Calculated properties

According to r2SCAN+rVV10, HgWS2 in No. 160 has a formation energy from the elements of -0.66 eV per atom. At the DFT (r2SCAN) level, CaLaSiI3 in No. 156 shows a formation energy from the elements of -1.55 eV per atom. At the DFT (r2SCAN) level, Rb3K3BaHfNb6O21 in R3 shows a formation energy from the elements of -2.87 eV per atom. According to DFT (PBEsol), ordered Sr0.5Ca0.5NiH3 in No. 225 has a formation energy from the elements of -0.51 eV per atom. At the LAK level, KP3 in No. 1 shows a formation energy from the elements of -0.43 eV per atom. According to r2SCAN+rVV10, BeTa4Se4S4 in No. 216 has a formation energy from the elements of -0.99 eV per atom. According to DFT (r2SCAN), sulvanite-type copper vanadium telluride has a formation energy from the elements of -0.30 eV per atom. According to HSEsol, monoclinic yttrium orthoniobate has a formation energy from the elements of -3.39 eV per atom. According to r2SCAN+rVV10, LuAgS2 in I41md has a formation energy from the elements of -1.50 eV per atom. At the HSE06+D3 level, HgIn2GaS3 in No. 164 shows a formation energy from the elements of -0.50 eV per atom. At the DFT (r2SCAN) level, Li4CuZn2Ge2C6 in No. 164 shows a formation energy from the elements of -0.14 eV per atom. According to DFT (r2SCAN), Nb2BAs in No. 194 has a formation energy from the elements of -0.80 eV per atom. According to r2SCAN+rVV10, PtTe4 in P4/m has a formation energy from the elements of -0.09 eV per atom. At the r2SCAN+rVV10 level, Cs2ZnSnTe4 in No. 70 shows a formation energy from the elements of -0.77 eV per atom. At the hybrid DFT (HSE06) level, AuBSe2 in Pna21 shows a formation energy from the elements of 0.01 eV per atom. At the hybrid DFT (HSE06) level, ordered BaSr0.5Ca0.5InSbO6 in No. 1 shows a formation energy from the elements of -2.18 eV per atom.